We ran HSE on a complex of substitutional magnesium on the hafnium site and substitutional aluminum on the hafnium site in monoclinic HfZrO4 [Pc, monoclinic] (ordered alloy structure) and found that its metastable (2−/3−) defect level above the top of the valence band is 1.56 eV and its metastable (2−/3−) defect level below the bottom of the conduction band is 4.03 eV.
We ran HSE on a (20-1) slab of triclinic Cd(H2PO3)2·H2O [P-1, triclinic] (top layer O (out of HO), then H (out of HO) and CdH2PO3, from the bulk band edges) and found that its conduction band minimum below the vacuum level is 1.8 eV.